Computed values

Q: What does hybrid DFT (HSE06) give for Ga2Li2SiS6 [Cc, No. 9]?
A: The calculated band gap is 3.66 eV.

Q: What does DFT (r2SCAN) give for BiHgBaNa [F-43m, No. 216]?
A: The volume is 33.7 Å³/atom.

Q: What does r2SCAN+D3(BJ) give for C10H10O4S2 [P-1, No. 2] (at a pressure of 6 GPa)?
A: The hole mass (harmonic mean over directions) is 1.051 m_e.

Task: estimate the DFT (PBEsol) result for CaBaAsBr [R-3m, No. 166] (remark: without LO-TO splitting).
Answer: highest zone-center phonon frequency 202 cm-1